unpassivated Si(100) reconstructed into asymmetric dimers with p(2×2) periodicity, band of the Si-N stretch of N bonded to two C, Hf and Si (mixed with the skeletal bend at N bonded to two C, Hf and Si; one mode per cell) at the reacting site after the step Hf(NEtMe)4 → Hf(NEtMe)3* + NEtMe*, 1.2 nm² surface cell by DFT-PBEsol (remark: the product may have lower forms) => bond length averaged over the stretching bonds 1.873 Å